Computed values

TaNbP₂ (Pmc2₁) / r²SCAN / density of electronic states g(E) within roughly 0.2 eV on either side of the Fermi level: 0.368 states/eV per atom
Ba2BiNbO6 (P4/mmm) / LDA / density of electronic states g(E) within roughly 0.2 eV on either side of the Fermi level: 0.124 states/eV per atom